Simulation summary

Bi7NdLa7IO32 (P1) (spin-paired calculation) was studied in r2SCAN, where its formation energy equals -2.1 eV per atom.
RhLiSiO4 (Pnma) was studied in r2SCAN, where its bulk modulus equals 150 GPa.
The (105) surface plane of TaTi4N5 (Immm) was studied in the study of adsorption in HSE06+D4 (starting from r²SCAN's structures), where its adsorption energy of Cl by HSE06+D4 equals -2.28 eV, its adsorption energy of OH by HSE06+D4 equals -1.46 eV and its adsorption energy of Cl less that of OH by HSE06+D4 equals -0.82 eV.
Within HSE06, AlLuCaO4 (Pnma) is found to have a formation energy of -3.3 eV per atom.
Zr6Tb6N11 (P-31m) was studied in r2SCAN, where its shear modulus equals 131 GPa and its Young's modulus equals 321 GPa.
MgNiPt4Zn4 (P21/m) was studied in r2SCAN, where its shear modulus equals 68 GPa and its Young's modulus equals 180 GPa.
Sn19Mn18Sc3 (Cm) was studied in r2SCAN (remark: the magnetic order is undecided), where its magnetic moment equals 0.1 μB per atom.
TiHfPt2Ba4O12 (R-3m) was studied in an optimally tuned hybrid (PBE-based), where its tuned share of exact exchange at short range equals 20.6 % and its spread of the Wannier function that it's tuned on equals 1.48 Å².
Within r2SCAN, the (310) surface plane of RhCo2 (Cmcm) is found to have a work function of 4.7 eV.
Within r2SCAN, CoZrP (P-62m) is found to have a shear modulus of 93 GPa and a Young's modulus of 239 GPa.
CdLi4Ge2TeSe6 (Cc) was studied in derived from HSE06, and from the study of doping limits (r²SCAN+rVV10, against HSE06's band edges), where its span between the two doping limits equals 0.66 eV.
CsLi2NdAs2 (P-3m1) was studied in vdW-DF-cx, where its volume equals 26 Å³ per atom.